DFT results

K2Te3 in Pnma, (210) surface, ending in KTe over Te, from the bulk band edges
functional: HSE06
conduction band minimum below the vacuum level: 3.03 eV

α-quartz SiO2 in P3221, Sn on Si's site next to interstitial F
functional: r²SCAN
remark: Sn_Si–F_i can rearrange into a lower defect; F_i can rearrange into a lower defect
binding energy Eb for Sn_Si (q = 0) + Fᵢ (q = 0) ⇌ (Sn_Si–Fᵢ) (q = 0) (positive = bound): 0.59 eV